Calculated properties

HSE06 run on magnesium sulfate(100) slab [I-4], film 10.4 angstroms in thickness finished: surface energy = 0.5 J/m²
r2SCAN run on F3N2OSr6(010) slab [C2/m], film 5.6 angstroms in thickness (remark: doubtful: it includes the strain energy of another functional's geometry) finished: surface energy = 1.0 J/m²
PET-OMat-S (machine-learned potential) run on Ag2Au3(110) slab [I4/mmm], film 4.0 angstroms in thickness finished: surface energy = 0.9 J/m²
PBEsol+D3(BJ) run on BaCd2Cs2Te4(010) slab [C2/m], film 4.7 angstroms in thickness (remark: doubtful: it includes the strain energy of another functional's geometry) finished: surface energy = 0.5 J/m²
r2SCAN+SOC run on AuV8(100) slab [I4/mmm], film 17.7 angstroms in thickness (remark: doubtful: it includes the strain energy of another functional's geometry) finished: surface energy = 3.0 J/m²
r2SCAN run on As2NaPb2Rb(11-20) slab [P3m1], film 8.5 angstroms in thickness finished: surface energy = 0.4 J/m²
SOGGA run on beta-CdO4U(010) slab, film 7.1 angstroms in thickness (remark: doubtful: it includes the strain energy of another functional's geometry) finished: surface energy = 0.3 J/m²
HSE06 run on Mo2SiGe3 [Cm], (010) surface, 6.5 Å film (remark: doubtful: it includes the strain energy of another functional's geometry) finished: surface energy = 2.5 J/m²